Within RPA@r2SCAN, Sr2TeH2 in I4/mmm, no. 139 is found to have a formation energy of -1.20 eV atom⁻¹.
Al2CuAgTi2 in P-6m2, no. 187 was studied in TM, where its formation energy equals -0.20 eV atom⁻¹.
MgMn2P2 in P-3m1 was studied in LDA, where its formation energy equals -0.38 eV atom⁻¹.
Within r2SCAN, PdRbKH2 in Cmcm, no. 63 is found to have a formation energy of -0.30 eV atom⁻¹.
Ga4SbAsBi2 in I-4 was studied in r2SCAN, where its formation energy equals -0.16 eV atom⁻¹.
BaAu2GeTe4 in I222 was studied in r2SCAN+SOC, where its formation energy equals -0.59 eV atom⁻¹.
Within HSE06, K2H2S in C2/c, no. 15 is found to have a formation energy of -0.68 eV atom⁻¹.
Within RPA@r2SCAN, Nb2CN in P3m1 is found to have a formation energy of -0.31 eV atom⁻¹.
CuNi3Fe2 in P4/mmm, no. 123 was studied in r2SCAN, where its formation energy equals -0.05 eV atom⁻¹.
Within HSE06, Ti4CN3 in P2/m is found to have a formation energy of -1.49 eV atom⁻¹.
Ta4Se3S5 in P3m1, no. 156 was studied in optB88-vdW, where its formation energy equals -1.12 eV atom⁻¹.
Within HSE06, Mg2PbH6 in P4/mmm, no. 123 is found to have a formation energy of 0.08 eV atom⁻¹.
CoRhF6 in R-3 was studied in HSE06, where its formation energy equals -2.00 eV atom⁻¹.
Within LAK, InAl3AsBi3 in Amm2, no. 38 (remark: doubtful: it includes the strain energy of another functional's geometry) is found to have a formation energy of -0.06 eV atom⁻¹.
In3ZnRh4V4 in I4mm, no. 107 was studied in PET-MAD-S 1.6 (machine-learned potential), where its formation energy equals -0.35 eV atom⁻¹.
Cu2CdSnTe2S2 in Fmm2 was studied in PBEsol, where its formation energy equals -0.26 eV atom⁻¹.
LaN in I-43m was studied in r2SCAN+D4, where its formation energy equals -1.32 eV atom⁻¹. In experiments on LaN (Fm-3m), the formation enthalpy is -301.7 kJ/mol, or -1.5633 eV/atom (298 K).
Sn2Ge7Si3 in P3m1, no. 156 was studied in SG4, where its formation energy equals 0.08 eV atom⁻¹.
ZrSnSe2Te2 in C2/m was studied in LDA (remark: doubtful: it includes the strain energy of another functional's geometry), where its formation energy equals -0.63 eV atom⁻¹.
Within LDA, Ga2Au2Y in I4/mmm, no. 139 is found to have a formation energy of -0.67 eV atom⁻¹.
Within r2SCAN, TaVB4 in P6/mmm is found to have a formation energy of -0.73 eV atom⁻¹.
Within optB86b-vdW, TaRhPtZn in I-4m2 is found to have a formation energy of -0.60 eV atom⁻¹.
Within SevenNet-0 (machine-learned potential), La3Cs3S3Te2Se in Cm, no. 8 is found to have a formation energy of -1.76 eV atom⁻¹.
Within PET-OMat-S (machine-learned potential), SrSe3 in P-421m, no. 113 is found to have a formation energy of -0.95 eV atom⁻¹.